First-principles data

- BiAu5S4 (space group P-1): r2SCAN hole mass (at 10° from a) 0.48 m_e, hole mass (at 9° from [1−11]) 0.65 m_e, hole mass (along [011]) 1.8 m_e
- Sc2ZrCu4Ge4 (space group Immm): r2SCAN absorption of a small sphere in water (400 to 700 nm) 11 μm²/μm³, absorption of a small sphere in water (700 to 1350 nm) 5.4 μm²/μm³